Calculated properties

monoclinic Ni₇Fe₃ in C2/m, monoclinic
functional: r²SCAN+rVV10
remark: doubtful: it includes the strain energy of another functional's geometry
ΔHf: -0.11 eV/atom

rhombohedral Al₃NiTi₂ in R3̄m, rhombohedral
functional: DFT-r2SCAN
ΔHf: -0.53 eV/atom

trigonal Hg₃STe₂ in P3m1, trigonal
functional: DFT-r2SCAN
ΔHf: -0.15 eV/atom

hexagonal InMnTiC in P6₃mc, hexagonal
functional: DFT-PBEsol
ΔHf: -0.41 eV/atom

Hf3TaAl2C2 in P-6m2
functional: DFT-HSE06
remark: doubtful: it includes the strain energy of another functional's geometry
ΔHf: -0.79 eV/atom

KIrF6 in R-3m
functional: DFT-r2SCAN
ΔHf: -2.10 eV/atom

orthorhombic SnGeO₄ in Cmmm, orthorhombic
functional: DFT (LDA)
remark: doubtful: it includes the strain energy of another functional's geometry
ΔHf: -1.99 eV/atom

tetragonal VNa₂LiSe₄ in I4̄2m, tetragonal
functional: DFT (LDA)
remark: doubtful: it includes the strain energy of another functional's geometry
ΔHf: -0.80 eV/atom